Calculated properties

Calculations on HfZrMoPd [P4mm] with SevenNet-0 (machine-learned potential) (remark: doubtful: it relaxed to a cell whose proportions differ from the given one's by over 8%) yield a lowest optical phonon at the zone centre (negative if imaginary) of 75.11 cm⁻¹.

Calculations on In₂CF₂ [P3̄m1] with TM yield a volume of 13.0 Å³ per atom.

With PET-OMAD-S+D3(BJ) (machine-learned potential), we obtain for MgCdSe₂ [P4̄m2] a mean lattice thermal conductivity at 300 K of 3.837 W/(m K), a lattice thermal conductivity across the c axis at 300 K of 3.956 W/(m K), a lattice thermal conductivity along the c axis at 300 K of 3.599 W/(m K) and a mean lattice thermal conductivity at 300 K with a single isotope of each element of 3.913 W/(m K).

Calculations on AuGaSSe [I2₁2₁2₁] with r2SCAN+SOC yield a volume of 22.6 Å³ per atom.

With MS-B86bl, we obtain for MoCu₂Ag [P4/mmm] (remark: doubtful: it includes the strain energy of another functional's geometry) a formation energy of 0.19 eV per atom.

Calculations on LiBrF₄ [I4̄] with DFT-r2SCAN (remark: without LO-TO splitting) yield a highest zone-center phonon of 529 cm⁻¹.

Calculations on AuZn2AlTe4 [I-42m] with DFT-r2SCAN (remark: doubtful) yield a static dielectric constant of 11.7.

Calculations on Ti₂SiO [R3m] with N12 yield a density of states within about 0.2 eV of the Fermi level of 0.698 states/eV per atom and a mean Fermi velocity of 2.407 10⁵ m/s.